Simulation summary

We ran LDA on a (1 0 0) slab of CaMgBi (No. 139) (4.5 Å film) and found that its VBM depth below vacuum is 3.14 eV.

When a Cu-for-Ni substitution in NiRhF6 (No. 148) (1 in 4) is calculated with r2SCAN, the length of lattice vector a is 4.898 Å, the unit-cell edge length c is 13.47 Å, the ⟨d⟩ from the doped site to its 6 NNs is 1.948 Å and the ΔV/V (per-atom volumes) is -0.758 %.